Simulation summary

r2SCAN with independent particles and HSE06's gap run on ZrCuSiAs-type LaZnAsO, gap: HSE06, wavelength: 589, thickness: 500 finished: spread of the onset of absorption between polarisations = 0.61 eV, absorption coefficient at 589 nm = 0.03 per μm, limiting solar efficiency of a film 500 nm thick = 6.1 %, electronic permittivity by independent particles = 8.64
BEEF-vdW, on RPBE's structures run on Nb2CBi2 (space group R-3m, no. 166), (0001) face finished: adsorption energy of H by BEEF-vdW = 1.12 eV
DFT-HSE06 run on Dy2AgO4 (dysprosium silver oxide) (space group Cmce, no. 64) (remark: 4f levels left out) finished: calculated least direct gap = 1.56 eV, calculated band gap with spin-orbit coupling = 1.27 eV
r2SCAN+rVV10 run on K3Ag4Te4 (potassium silver telluride) (space group Pbam, no. 55) finished: density = 5.20 g/cm³, energy above competing phases = 10 meV/atom, cohesive energy = 2.93 eV/atom, states at Fermi level = 0.19 per eV per atom
r2SCAN+rVV10 run on Tl3BiTe2 (thallium bismuth telluride) (space group I4/mmm, no. 139) finished: shear modulus = 15 GPa, Young's modulus = 40 GPa
DFT-r2SCAN run on hexagonal TmMnO3 (space group P63cm, no. 185), neutral oxygen vacancy defect (remark: 4f moments left out) finished: change of the net moment by a vacancy = 0.00 μB
r2SCAN+rVV10 run on HgAs2 (space group P-3m1) finished: bulk modulus = 27 GPa
HSEsol run on Ag16BiGa7Al8Se32 (space group I-4, no. 82) finished: formation energy = -0.6 eV/atom
the study of a defect in HSE06 (with r2SCAN's lattice and size correction) run on BeZnSi2As4 (space group I-4, no. 82), sulfur atom occupying an arsenic lattice site finished: defect's acceptor level by HSE06, above the valence-band top = 1.56 eV, defect's deepest level by HSE06, from the nearer band edge = 0.31 eV, S's donor level below the conduction-band bottom, by HSE06 = 0.31 eV
DFT-r2SCAN run on L21 Co2VAl finished: density = 6.96 g/cm³, energy above competing phases = -82 meV/atom, cohesive energy = 4.85 eV/atom, states at Fermi level = 0.28 per eV per atom
DFT-r2SCAN run on Sr3Ga2O6 (strontium gallium oxide) (space group P21, no. 4), (100) face finished: surface energy = 0.9 J/m2
DFT-r2SCAN run on A15 Cr3Si, (210) face finished: surface energy = 2.5 J/m2
r2SCAN+rVV10 run on intermetallic Au7Zn (space group C2/m, no. 12) finished: bulk modulus = 162 GPa
DFT-r2SCAN run on Be35ReO36 (beryllium rhenium oxide) (space group Cm, no. 8) finished: density = 3.52 g/cm³, energy above competing phases = 119 meV/atom, cohesive energy = 6.18 eV/atom
r2SCAN+rVV10 run on β-Ga2Se3 (space group Cc, no. 9), (021) face finished: surface energy = 0.6 J/m2
the study of a defect in DD-RSH-CAM (with r2SCAN's lattice and size correction) run on BaIn2O4 (barium indium oxide) (space group P21/c, no. 14), copper atom occupying a barium lattice site finished: defect's donor level by DD-RSH-CAM, below the conduction-band bottom = 2.45 eV, defect's deepest level by DD-RSH-CAM, from the nearer band edge = 1.47 eV
DFT-PBEsol run on AuTi5N4 (gold titanium nitride) (space group P63/mmc, no. 194), (0001) face finished: work function = 4.1 eV
r2SCAN0 run on beta-Sr2SiO4 (space group P21/c) finished: calculated band gap = 7.6 eV
DFT-PBEsol run on Fe6Si2B (space group P-62m, no. 189) finished: shear modulus = 98 GPa, Young's modulus = 257 GPa
r2SCAN+rVV10 run on intermetallic Y2Rh3Al (space group R-3m, no. 166) finished: net magnetic moment = 0.0 μB/atom
DFT-r2SCAN run on intermetallic Hf4CoBi2 (space group I4/mcm, no. 140) finished: bulk modulus = 91 GPa
DFT-HSE06 run on Ba2YCoO5 (barium yttrium cobalt oxide) (space group P21/c, no. 14) finished: calculated band gap = 3.3 eV
r2SCAN+U ΔSCF, scaled to measurement run on BaZn2O3 (barium zinc oxide) (space group Immm, no. 71) finished: estimated energy of Ce³⁺'s lowest 4f-5d absorption = 2.93 eV
r2SCANh run on Ba7BeSn12O32 (barium beryllium tin oxide) (space group Cm, no. 8) finished: net magnetic moment = 0.0 μB/atom
r2SCAN+rVV10 run on Ir2OsTe8 (iridium osmium telluride) (space group P-1, no. 2) finished: net magnetic moment = 0.0 μB/atom
DFT (LDA) run on intermetallic Sc3Ag4Al4 (space group Immm, no. 71), (112) face finished: surface energy = 1.5 J/m2
DFT-r2SCAN run on Y2O2Se (space group P-3m1) finished: formation energy = -3.4 eV/atom
r2SCAN0 run on Y16Al15RhO48 (space group P-1) finished: density = 5.55 g/cm³, energy above competing phases = 4 meV/atom
r2SCAN+rVV10 run on ZnAs2 (zinc arsenide) (space group P21/c, no. 14) finished: density = 5.19 g/cm³, energy above competing phases = -73 meV/atom, cohesive energy = 2.80 eV/atom; vs experimental value: density = 4.94 g/cm³ (monoclinic)
DFT-r2SCAN run on Hf4C3N (space group I4/mmm, no. 139) finished: shear modulus = 208 GPa, Young's modulus = 491 GPa
r2SCAN+rVV10 run on intermetallic BaPtBi (space group P-6m2, no. 187), (11-21) face finished: work function = 3.4 eV
DFT-r2SCAN run on ordered CuIn0.5Ga0.5Te2 (space group I-4, no. 82), (102) face finished: surface energy = 0.4 J/m2